Simulation summary

Within PBE+D3, Ge replacing P in gallium phosphide (GaP) (R-3m) (doped at 1 in 14, biaxially strained by +0.75% in the (0001) plane) (remark: doubtful: it includes the strain energy of another functional's geometry) is found to have an energy of substitution of 1.23 eV.